Compound; Space group; Method; V/N [Å3/atom]
Dy3S3I2Br; C2/m; GGA-PBE; 33.8
silver molybdenum fluoride (AgMoF4); I4_1md; r2SCAN+U; 15.3
Ti3N4 (trititanium tetranitride); C2/m; r²SCAN; 10.6
Cs10Cu2Te2Se5; Cm; GGA-PBE; 51.8